Computed values

formula	case	method	remark	energy of the substitutional S above the most stable state of S there [eV]	energy of the pair of substitutional S and a vacancy on Ru sites above the most stable state of S there [eV]
interphase-boundary diffusion of S along coincidence-matched Ru(0001)/N-terminated TiN(111)	matched at 16:13 surface cells, rotated by 13.9°, TiN strained by 0.3% and 0.3%	GGA-PBEsol	the same calculation in r2SCAN missed its lab check; an idealized interface	0.00	0.93